Computed values

Sr3Ga8 (C2/m), Cd substituting for Ga (site 2 of 4), 1 in 24
functional: DFT-PBEsol
average DOS within approximately ±0.4 eV of the Fermi level: 0.406 states/eV per atom

rhombohedral Sc4SeS2 (R-3m)
functional: DFT-HSE06
average DOS within approximately ±0.4 eV of the Fermi level: 0.451 states/eV per atom

cubic NiSeS (P2_13), substitutional Co impurity at the Ni site (Co_{Ni}), 1 in 8
functional: optB88-vdW
remark: doubtful: the average over energy may be far from the value at the Fermi level itself, and can even change the other way
average DOS within approximately ±0.4 eV of the Fermi level: 0.684 states/eV per atom

In2Se (P-3m1), Cd substituting for In, 1 in 18
functional: DFT-PBEsol
remark: doubtful
average DOS within approximately ±0.4 eV of the Fermi level: 0.322 states/eV per atom

orthorhombic Al3Co4Ge (Pmmm), substitutional Rh impurity at the Co site (Rh_{Co}) (next to 8 Al), 1 in 16
functional: DFT-PBEsol
average DOS within approximately ±0.4 eV of the Fermi level: 0.521 states/eV per atom
electron spin polarization in an energy window around EF: 23.23 %
total spin magnetic moment of the cell: 5.453 Bohr magnetons
largest local spin magnetic moment μ_spin: 0.485 Bohr magnetons

orthorhombic Zn7PdCa2 (C222)
functional: DFT-HSE06
remark: doubtful
average DOS within approximately ±0.4 eV of the Fermi level: 0.328 states/eV per atom

tetragonal NiRu2Mo (P4/mmm), substitutional Au impurity at the Ru site (Au_{Ru}), 1 in 16
functional: DFT-r2SCAN
average DOS within approximately ±0.4 eV of the Fermi level: 0.781 states/eV per atom

orthorhombic Nb5Si3 (Fmmm)
functional: HSE03
average DOS within approximately ±0.4 eV of the Fermi level: 0.335 states/eV per atom

rhombohedral Al4Pt3Rh (R3), substitutional Zn impurity at the Pt site (Zn_{Pt}), 1 in 12
functional: DFT-r2SCAN
average DOS within approximately ±0.4 eV of the Fermi level: 0.340 states/eV per atom

trigonal NiCo8MoTa2 (P3m1)
functional: MVS
average DOS within approximately ±0.4 eV of the Fermi level: 1.111 states/eV per atom
electron spin polarization in an energy window around EF: -39.85 %
largest local spin magnetic moment μ_spin: 1.925 Bohr magnetons

tetragonal Ga2CuPtSr (P4/nmm), substitutional Zn impurity at the Ga site (Zn_{Ga}) (5-fold site), 25% Zn
functional: DFT-PBEsol
average DOS within approximately ±0.4 eV of the Fermi level: 0.455 states/eV per atom

cubic Co2Rh (Fd-3m), substitutional Ir impurity at the Rh site (Ir_{Rh}), 1 in 8
functional: DFT-PBEsol
average DOS within approximately ±0.4 eV of the Fermi level: 1.200 states/eV per atom
total spin magnetic moment of the cell: 36.7 Bohr magnetons
largest local spin magnetic moment μ_spin: 1.914 Bohr magnetons

hexagonal V2Ta3CN4 (P-6m2), neutral missing N atom (Va_{N}) (next to 6 Ta), 40-atom cell
functional: rev-vdW-DF2
average DOS within approximately ±0.4 eV of the Fermi level: 0.369 states/eV per atom

trigonal B6N3P2As (P3m1)
functional: DFT-r2SCAN
average DOS within approximately ±0.4 eV of the Fermi level: 0.034 states/eV per atom

orthorhombic TiZr2HfN2 (Amm2), substitutional C impurity at the N site (C_{N}) (next to 2 Hf, 2 Ti and 2 Zr), 1 in 8
functional: vdW-DF
average DOS within approximately ±0.4 eV of the Fermi level: 0.545 states/eV per atom

tetragonal In3Rh4Mg (I4/mmm)
functional: DFT (LDA)
average DOS within approximately ±0.4 eV of the Fermi level: 0.282 states/eV per atom